## clean Ta(110), C atom (in CH3; bonded to 3 H, and to 3 Ta of the surface) of the adsorbed product of the step GaMe3 → GaMe2* + Me*, coverage 0.81 × 10¹⁴ cm⁻²
RPBE ΔSCF on r2SCAN+rVV10 geometries results
remark: its lab check passed, but had no case like this; the product may have lower forms
binding energy of the C 1s photoemission line (zero at the Fermi level, calibrated using one measured line): 284.26 eV

## clean W(110), C atom (bonded to O and Ru, and to 3 W of the surface) of intact adsorbed RuCpEt(CO)2, coverage 0.88 × 10¹⁴ cm⁻²
PBEsol ΔSCF on r2SCAN+rVV10 geometries results
remark: its lab check passed, but had no case like this
binding energy of the C 1s photoemission line (zero at the Fermi level, calibrated using one measured line): 284.93 eV

## hydroxylated monoclinic HfO2 (-111) facet with 2.3 terminal OH and 2.3 μ-OH groups per nm², C atom (bonded to O and S, and to O of the surface) of intact adsorbed COS, coverage 0.76 × 10¹⁴ cm⁻²
r2SCAN ΔSCF on r2SCAN+rVV10 geometries results
remark: its lab check passed, but had no case like this; at best metastable, as a reacted form is lower; less sure, as electrons probably drifted into a level that the hole pulls down
E_B(C 1s) (adsorbate-free surface E_vac = 0, calibrated to one experimental line): 293.83 eV

## fluorinated hexagonal (wurtzite) ZnO(10-10) with a surface F density of 11.9 nm⁻², C atom (bonded to H, O and 2 C) of intact adsorbed iPrOH, coverage 0.75 × 10¹⁴ cm⁻²
HSE06 ΔSCF on r2SCAN+rVV10 geometries results
remark: its lab check passed, but had no case like this; the surface is metastable, as it has a lower form; a bond of the surface opens
E_B(C 1s) (adsorbate-free surface E_vac = 0, calibrated to one experimental line): 293.43 eV

## hydroxylated α-cristobalite SiO2(101) (single silanols, 4.9 OH/nm²), C atom (in C7H14HfN3; bonded to 3 H and N; one of 2 alike) of the adsorbed product of the step O-Hf(C5H5)(NMe2)2* + N2H4 → O-Hf(C5H5)(NMe2)(NHNH2)* + HNMe2 (earlier: HfCp(NMe2)3 binds at O-H and loses NMe2 as HNMe2), coverage 0.61 × 10¹⁴ cm⁻²
r2SCAN ΔSCF on r2SCAN+rVV10 geometries results
remark: its lab check passed, but had no case like this; the product may have lower forms
E_B(C 1s) (adsorbate-free surface E_vac = 0, calibrated to one experimental line): 291.14 eV

## bare Mo(110), C atom (bonded to 3 H and C; C-C 1.51 Å; one of 3 alike) of intact adsorbed Hf(OEt)4, coverage 0.65 per nm²
PBEsol ΔSCF on r2SCAN+rVV10 geometries results
remark: its lab check passed, but had no case like this; a charge-transfer final state, so the main line may lie higher
binding energy of the C 1s photoemission line (zero at the Fermi level, calibrated using one measured line): 285.31 eV

## hydroxylated monoclinic ZrO2(-111), with 4.5 bridging OH per nm², C atom (bonded to H and 2 C; one of 4 alike) of intact adsorbed HfCp2Cl2, coverage 0.75 per nm²
HSE06 ΔSCF on r2SCAN+rVV10 geometries results
remark: its lab check passed, but had no case like this; partly dissociated, with a bond stretched by over 18%; at best metastable, as a reacted form is lower; a bond of the surface opens
E_B(C 1s) (adsorbate-free surface E_vac = 0, calibrated to one experimental line): 288.29 eV

## hydroxylated anatase TiO2(001) surface (4.7 terminal OH/nm²), C atom (in C11H18OTi; bonded to 3 C and Ti; one of 5 alike) of the adsorbed product of the step O-H* + O-Ti(C5Me5)(OMe)2* → (O)2Ti(C5Me5)(OMe)* + MeOH (earlier: Ti(C5Me5)(OMe)3 binds at O-H and loses OMe as MeOH), coverage 0.78 × 10¹⁴ cm⁻²
PBEsol ΔSCF on r2SCAN+rVV10 geometries results
remark: its lab check passed, but had no case like this; the real surface's full reconstruction is left out; the product may have lower forms
E_B(C 1s) (adsorbate-free surface E_vac = 0, calibrated to one experimental line): 289.93 eV

## hydroxylated α-Al2O3(0001), with 15.3 bridging OH per nm², C atom (in C7H11NZr; bonded to 3 H and N; one of 2 alike) of the adsorbed product of the step O-H* + O-Zr(C5H5)(NMe2)2* → (O)2Zr(C5H5)(NMe2)* + HNMe2 (earlier: ZrCp(NMe2)3 binds at O-H and loses NMe2 as HNMe2), coverage 0.73 per nm²
PBEsol ΔSCF on r2SCAN+rVV10 geometries results
remark: its lab check passed, but had no case like this; the product may have lower forms
E_B(C 1s) (adsorbate-free surface E_vac = 0, calibrated to one experimental line): 289.42 eV

## clean β-Si3N4(10-10) surface, C atom (in CH3Ga; bonded to 3 H and Ga) of reacted GaMe3 (split into CH3Ga (on N) and 2 × CH3 (on Si)), coverage 0.76 × 10¹⁴ cm⁻²
HSE06 ΔSCF on r2SCAN+rVV10 geometries results
remark: its lab check passed, but had no case like this; other products may be lower
E_B(C 1s) (adsorbate-free surface E_vac = 0, calibrated to one experimental line): 290.62 eV

## clean Ir(111), C atom (in C4H12N2Si; bonded to 3 H and N; one of 4 alike) of reacted SiH2(NMe2)2 (split into C4H12N2Si (on Ir) and 2 × H (on Ir)), coverage 0.98 × 10¹⁴ cm⁻²
RPBE ΔSCF on r2SCAN+rVV10 geometries results
remark: its lab check passed, but had no case like this; other products may be lower; the hole is probably overscreened in this small cell; a charge-transfer final state, so the main line may lie higher
binding energy of the C 1s photoemission line (zero at the Fermi level, calibrated using one measured line): 285.73 eV

## clean Cu(111), C atom (in C5H4; bonded to 2 C, and to 2 Cu of the surface) of the adsorbed product of the step C5H5* → C5H4* + H* (earlier: Cp is adsorbed alone), coverage 1.14 × 10¹⁴ cm⁻²
r2SCAN ΔSCF on r2SCAN+rVV10 geometries results
remark: its lab check passed, but had no case like this; the product may have lower forms
binding energy of the C 1s photoemission line (zero at the Fermi level, calibrated using one measured line): 283.08 eV

## (2×2)-O_fcc/Pt(111) at θ_O = 0.25, C atom (in C9H9O3Ru; bonded to 2 H, C and Ru; C-C 1.43 Å, C-Ru 2.18 Å) of the adsorbed product of the step Ru(dmbd)(CO)3 → C9H9O3Ru* + H* (Ru(dmbd)(CO)3 dissociates at a C-H bond of one of the diene's methyls; dmbd = 2,3-dimethylbutadiene), coverage 0.94 × 10¹⁴ cm⁻²
PBEsol ΔSCF on r2SCAN+rVV10 geometries results
remark: its lab check passed, but had no case like this; the program warned about the relaxation's electronic state; the product may have lower forms
binding energy of the C 1s photoemission line (zero at the Fermi level, calibrated using one measured line): 283.89 eV

## clean NiSi(010) slab (Miller indices referred to the Pnma cell with b shortest), C atom (bonded to 3 H and B) of intact adsorbed BMe3, coverage 0.89 × 10¹⁴ cm⁻²
r2SCAN ΔSCF on r2SCAN+rVV10 geometries results
remark: its lab check passed, but had no case like this; the thin slab distorts; the surface is metastable, as it has a lower form
binding energy of the C 1s photoemission line (zero at the Fermi level, calibrated using one measured line): 283.69 eV

## clean Co(0001), C atom (bonded to 3 H and C) of intact adsorbed EtCOOH, coverage 1.19 × 10¹⁴ cm⁻²
RPBE ΔSCF on r2SCAN+rVV10 geometries results
remark: its lab check passed, but had no case like this; the hole is probably overscreened in this small cell
binding energy of the C 1s photoemission line (zero at the Fermi level, calibrated using one measured line): 285.40 eV

## (0001)-oriented hexagonal La2O3 with a hydroxylated surface carrying 10.0 OH sites per nm², C atom (bonded to H and 2 C, and to La of the surface) of intact adsorbed acetylacetone (enol), coverage 0.83 × 10¹⁴ cm⁻²
r2SCAN ΔSCF on r2SCAN+rVV10 geometries results
remark: its lab check passed, but had no case like this; one of several forms of this termination; the surface is metastable, as it has a lower form; at best metastable, as a reacted form is lower; a bond of the surface opens; a little less sure, as it converged slowly
E_B(C 1s) (adsorbate-free surface E_vac = 0, calibrated to one experimental line): 287.34 eV

## bare Al(111), C atom (in CO; bonded to O, and to Al of the surface; one of 2 alike) of the adsorbed product of the step W(CO)5* → W(CO)4* + CO* (earlier: W(CO)6 dissociates at its bond to CO), coverage 0.91 per nm²
PBEsol ΔSCF on r2SCAN+rVV10 geometries results
remark: its lab check passed, but had no case like this; the product may have lower forms
binding energy of the C 1s photoemission line (zero at the Fermi level, calibrated using one measured line): 285.81 eV